formula	case	functional	remark	bond length Zr-O [Å]	shortest bond length Zr-Cl [Å]	longest bond length Zr-Cl [Å]	shortest bond length Zr-O (to the surface) [Å]	longest bond length Zr-O (to the surface) [Å]	height above the adsorbate-free surface's top heavy atom [Å]
a-InGaZnO4 with OH coverage of 6.9 nm⁻²	Zr atom (in Cl2HOZr; bonded to O and 2 Cl, and to 2 O of the surface) of the adsorbed product of the step O-ZrCl3* + H2O → O-ZrCl2(OH)* + HCl (earlier: ZrCl4 binds at O-H and loses Cl as HCl), surface coverage 0.86 nm⁻²	r2SCAN+rVV10	one small patch, and a learned potential made the glass; the surface is metastable, as it has a lower form; the product may have lower forms	2.14	2.36	2.47	1.95	2.06	0.9